First-principles data

Al6CoIr2NbTi2 in No. 38 / r²SCAN / mean nearest-neighbour (NN) distance of niobium for a coordination number of 12 2.865 angstrom
MoNb2Ni3Ru3W3 in No. 2 / r²SCAN / mean nearest-neighbour (NN) distance of niobium for a coordination number of 12 2.724 angstrom